Computed values

* Gd3Si2O6Cl5 (space group #12): r²SCAN average Bader volume of Gd 15.5 Å3, average Bader volume of Si 2.7 Å3, average Bader volume of O 16.2 Å3, average Bader volume of Cl 32.7 Å3
* Na3GeTe3 (space group #14): r2SCAN+rVV10 formation energy relative to the convex hull 11 meV/atom, cohesive energy of the solid 2.92 eV atom⁻¹, volumetric mass density 4.00 g/cm^3, spin-orbit-corrected formation energy per atom -0.773 eV atom⁻¹; vs experiment: Na3GeTe3 (monoclinic): density 3.91 g/cm³ (X-ray density)
* NdCo2Ge2 (space group #139): r²SCAN elastic stiffness constant C11 211 GPa, elastic stiffness constant C12 49.9 GPa, elastic stiffness constant C13 81.7 GPa, elastic stiffness constant C33 176 GPa, elastic stiffness constant C44 82.3 GPa, elastic stiffness constant C66 74.4 GPa
* Ag2HgGeO4 (space group #42): r²SCAN interband ε2 at 3 eV 1.9, interband ε2 at 5 eV 3.0